First-principles data

We ran ωB97M-V/SMD//B3LYP-D4 on aqueous cleavage of the Ge-O bond in Ge(GeH3)2(OH)-OGeH3 (cluster model of germanium's native oxide) by HCl (3 extra explicit H2O, [preassociated etchant] = 1 M, associative mechanism) (remark: this method missed its lab check) and found that its electronic complexation energy (reactant complex minus separated reactants) is -57.8 kJ/mol, its electronic energy ΔE of transition state 1 (hydrogen transfer and Ge–Cl bond formation) referenced to the free reactants is -38.6 kJ/mol, its E_elec rel. to isolated reactants (INT, adduct) is -57.8 kJ/mol, its electronic energy of the second saddle point (Ge-O breaking) relative to the separated-reactant asymptote is -53.5 kJ/mol and its electronic energy of the product complex relative to the isolated reactants is -66.3 kJ/mol. When H3PO4 attack on a Si(OSiH3)(OH)2-OSiH3 cluster representing SiO2 with Si–O bond rupture in aqueous medium (no further explicit waters, etchant at 1 mol/L, associative path) is calculated with ωB97M-V/SMD//B3LYP-D4 (remark: this method missed its lab check), the electronic complexation energy (reactant complex minus separated reactants) is -40.3 kJ/mol, the electronic energy ΔE of transition state 1 (hydrogen transfer and Si–O bond formation) referenced to the free reactants is 14.2 kJ/mol, the E_elec rel. to isolated reactants (INT, adduct) is -5.9 kJ/mol, the electronic energy of the second saddle point (Si-O breaking) relative to the separated-reactant asymptote is -2.1 kJ/mol and the electronic energy of the product complex relative to the isolated reactants is -31.2 kJ/mol.